Calculations on cesium chromate (Cs₂CrO₄) (P3̄m1, no. 164) with PBE yield an E_form of -2.03 eV per atom. When Cs2CrO4 (orthorhombic, Pnma) is measured, the formation enthalpy is -1429 kJ/mol.